Simulation summary

We ran ωB97M-V//ωB97X-D3(BJ) on gaseous CoCp (name: (cyclopentadienyl)cobalt) (remark: a structure keeps a stray imaginary mode) and found that its ΔE_relax (anion, neutral geometry → anion geometry) is -0.04 eV.
We ran ωB97M-V//ωB97X-D3(BJ) on gaseous ZrF(OH) (name: fluoro(hydroxo)zirconium) (remark: a ground state's spin is unsure) and found that its ΔE_relax (anion, neutral geometry → anion geometry) is -0.07 eV.